Compound; Symmetry; Method; Result
Al2AsSb; Pmn21, No. 31; SCAN; ΔEf -0.38 eV atom⁻¹
V3Co4Zn; R-3m; r2SCAN; "density of states within about 0.2 eV of the Fermi energy 0.605 states/eV per atom; DOS spin polarization near EF 98.53 %; max. atomic spin moment ms 1.430 μB"